* monoclinic intermetallic NbV$_{2}$Al$_{3}$ in C2/m, #12: r2SCAN average distance from V to its 12 nearest neighbors 2.759 Å, average distance from Nb to its 12 nearest neighbors 2.791 Å
* orthorhombic Ta$_{2}$VIr$_{3}$Rh$_{3}$Zn$_{3}$ in Imm2, #44: r2SCAN average distance from V to its 12 nearest neighbors 2.709 Å
* monoclinic intermetallic V$_{2}$CrW$_{3}$Pt$_{6}$ in C2/m, #12: PBEsol (remark: not the ground state) average distance from V to its 12 nearest neighbors 2.734 Å, average distance from Cr to its 12 nearest neighbors 2.731 Å